Simulation summary

| Crystal | Space group | System | Theory | Computed energy band gap [eV] | experiment |
|---|---|---|---|---|---|
| LaNiAl | C2/m | +1.12% shear, axes [010] and [100] | SOGGA | 0.0 | unstrained LaNiAl (phase not stated): band gap 0 eV (a metal, no gap) |